First-principles data

At the HSE06 level, Zr substituting for Hf in beta-HfMo2O8 (C2/c) (1 in 4) (remark: doubtful: it includes the strain energy of another functional's geometry) shows a ΔE_sub of 0.2 eV.
At the LDA level, LaTiMnB2 (F222) shows a DOS near EF (about ±0.4 eV) of 1.008 states/eV per atom, a near-EF spin polarization of -2.70 % and a largest atomic spin magnetic moment of 0.847 Bohr magnetons.
According to PBEsol, P_As in BaCu6As2 (P4/mmm) (substitution level 1/8) has a DOS near EF (about ±0.4 eV) of 0.300 states/eV per atom.
According to LDA+U, LiNbO3-type MgTiO3 (R3c) has a computed direct band gap of 3.621 eV. Experiment gives MgTiO3 (geikielite, R-3) a band gap of 3.7 eV.
At the HSE06 level, Mg3Au4Zn(110) surface (P4/mmm) (slab thickness = 6.9 Å) shows a computed energy gap of 0.0 eV.
At the HSE06 level, MgPb2SSe2(11-20) surface (P3m1) (slab thickness = 8.2 Å) shows an ionisation energy of 5.3 eV.
At the HSE06 level, a neutral In-on-Al antisite (site 2 of 2) in Sc4InAl2N7 (Cm) (42-atom cell, from the pure elements) (remark: doubtful: it includes the strain energy of another functional's geometry) shows an E_form of 3.1 eV.
At the PBEsol level, Ta3W (P4/mmm) shows a volume per atom of 17 Å^3/atom.